DFT results

crystal  case  functional  remark  result
amorphous InGaZnO4 with an O vacancy  sample mean, EF at the conduction-band edge, referenced to ½O2  HSE06 (relaxed in HSE06)  a learned potential made the glass; not checked against measurements  defect formation energy at the lowest-energy site, q = +2 2.16 eV; defect formation energy at the lowest-energy site, q = 0 2.50 eV
interstitial H in amorphous In-Ga-Zn oxide (In:Ga:Zn = 2:1:1)  171-atom sample no. 7, Fermi level at the conduction band minimum, against ½H2  HSE06 (relaxed in HSE06)  a learned potential made the glass; not checked against measurements; includes a lasting rearrangement of the glass  defect formation energy at the lowest-energy site (q = -1, OH beside two trapped electrons) -0.21 eV
V_O defect in amorphous Ga-Zn oxide, Ga/Zn = 1/2  156-atom model no. 5, EF = E_CBM, chemical potential from ½O2  HSE06  a learned potential made the glass; not checked against measurements  defect formation energy at the lowest-energy site, q = +2 3.26 eV; defect formation energy at the lowest-energy site, q = 0 2.91 eV